Computed values

Cu3Nb2 [Immm] was studied in HSEsol, where its theoretical band gap equals 0.00 eV.

Mg2ZnCaO4 [Pmm2] was studied in MS-PBEl, where its theoretical band gap equals 2.67 eV.

InBSb2 [P-4m2] (uniaxial [001] strain of +0.8%) was studied in WC, where its theoretical band gap equals 0.00 eV.

GeSi6C [R3m] (at 10 GPa) was studied in HSE06, where its theoretical band gap equals 0.00 eV.